DFT results

| Compound | Symmetry | System | Theory | Remark | Result |
|---|---|---|---|---|---|
| V-Mn-Pd compound V2MnPd6 | C2/m | (100)-oriented surface, 8.1 Å thick film | r²SCAN | - | DOS within ~0.2 eV of EF 0.707 states/eV per atom; spin polarization near the Fermi level 43.37 %; largest local spin magnetic moment μ_spin 4.066 μ_B |
| RhCo7 | P-6m2 | Ru substituting for Co (site 2 of 3), 1 in 21 | r²SCAN | - | DOS within ~0.4 eV of EF 0.870 states/eV per atom; spin polarization near the Fermi level -59.01 %; total spin magnetic moment of the cell 39.67 μ_B; largest local spin magnetic moment μ_spin 1.954 μ_B |
| Pt-In compound Pt3In2 | P6_3/mmc | Hg at the In position (HgIn) (site 2 of 3), on 1 of 16 sublattice sites | HSE06 | - | DOS within ~0.4 eV of EF 0.200 states/eV per atom |
| NaScBi2O6 (sodium scandium bismuth oxide) | R3 | - | PBEsol | - | heat of formation -1.8 eV per atom |
| Rb2AgCoCl6 (rubidium silver cobalt chloride) | Fm-3m | neutral Ag vacancy (VAg), 40 atoms/cell | HSE06 | - | calculated widest gap in the density of states around EF 0.506 eV |
| KH3Cu2Se2O10 | C2/m | neutral H vacancy (2-fold site), 36-atom cell, from the pure elements | r2SCAN+D3(BJ) | doubtful | defect formation enthalpy ΔHf 2.5 eV |
| V-Mn-Co compound V2MnCo9 | P4/mmm | Fe at the Co position (Fe(Co)) (site 1 of 4), dopant: Fe, 11.1% | PBEsol | doubtful | a 3.464 Å; c 10.36 Å; average nearest-neighbor distance at the 12-coordinate dopant site 2.430 Å; volumetric strain based on volume per atom 0.389 % |
| Mo-Co-Pt compound MoCo2Pt | - | (100) thin film, t ≈ 7 Å, outermost Co atoms replaced with Rh | TM | - | calculated band gap 0.0 eV |
| LaCoNiP2 | I-4m2 | - | PBEsol | - | polycrystalline transverse sound velocity 2.591 km s⁻¹; θD from elastic constants 346.8 K |
| Ca-Cu-Bi compound CaCuBi | P6_3mc | (10-10)-oriented surface, 15.9 Å thick film | BEEF-vdW | - | E_vac − E_VBM 4.0 eV |
| Cu2Sb2Se5 | - | neutral Se antisite on the Cu site (SeCu) in a sheet, 36 atoms/cell | PBEsol | - | DOS within ~0.4 eV of EF 0.449 states/eV per atom |
| ordered Cd0.75Hg0.25Se | Pmc2_1 | (110)-oriented surface, 11.3 Å thick film | r²SCAN | - | γ_surf 0.3 J/m² |